| formula | case | theory | remark | result |
|---|---|---|---|---|
| loss of one O atom from adsorbed HCOOH to the Ru(0001) surface, leaving CHOH* and O*, at a CH2CHCHCH2 precoverage of 2.0 per nm² | surface cell area 1.02 nm² | rev-vdW-DF2 | not checked against measurements; an adsorbed state may be short-lived | ΔrE for separately adsorbed species -0.41 eV |
| bare Al(111) | gain peak (mostly the symmetric C-H stretch of CH2 bonded to C and Ru) in the infrared difference spectrum (after less before, reacting groups only, field normal to the surface, 20 cm-1 line width) of the step Ru(dmbd)(CO)3 → Ru(dmbd)(CO)2* + CO* (dmbd = 2,3-dimethylbutadiene), 1.1 nm² cell | r²SCAN+rVV10 | not checked against measurements; the product may have lower forms | IR intensity increase ΔI per cell, as one line of the same peak height 7.0 km/mol |